Compound & Case & Functional & Remark & ¹⁷O C_Q [MHz] \\
\hline
low-density a-InGaZnO$_4$ (ρ = 5.53 g/cm³) & O atom (bonded to 2 Ga and 1 Zn; 2.98 Å from the defect) at an O vacancy (charge +2; the missing O was bonded to 1 In and 3 Zn; nearest metals Zn at 2.1 Å, In at 2.2 Å, Zn at 2.7 Å, Zn at 2.8 Å and Ga at 3.3 Å) & LAK on r2SCAN geometries & such values missed their lab check; a learned potential made the glass; the sign means little, as η is near 1 & 3.48 \\